DFT results

formula; symmetry; system; method; remark; result
Co1 Rh1 Ru2; Pmm2; +3% (001) biaxial strain; DFT (PBEsol); doubtful; E(ε) − E(0) 39.48 meV/atom
Bi1 O1 S2 Sc1; P4/nmm; -; DFT (PBE); doubtful: it includes the strain energy of another functional's geometry; formation energy -1.5 eV/atom
Cu2 In1 O4 Sc1; P-3m1; -1.5% (0001) biaxial strain; DFT (r2SCAN); -; relative change in the (0001) interplanar spacing 0.859 %
ordered Sn0.25Si0.75; Fmm2; -; PBE0; doubtful: the step to a band edge, which was taken from another method's bands, may not hold here; calculated band gap Eg 1.2 eV